First-principles data

Within r2SCAN+SOC, AgAsO2 (space group C2) is found to have a valence spin splitting of 2 meV and a conduction spin splitting of 34 meV.
Within r2SCAN+SOC, KAg2SbS3 (space group P-1) is found to have a valence spin splitting of 0.00 meV, a valence spin splitting coefficient α of 0.00 eV Å, a conduction spin splitting of 0.00 meV and a conduction spin splitting coefficient α of 0.00 eV Å.
Within r2SCAN+SOC, KNa2LaBr6 (space group R3) is found to have a valence spin splitting of 3 meV, a valence spin splitting coefficient α of 0.10 eV Å and a conduction spin splitting of 3 meV.
C14H9Cl2NO (space group P2_1) was studied in r2SCAN+SOC, where its valence spin splitting equals 0.00 meV and its conduction spin splitting equals 0.00 meV.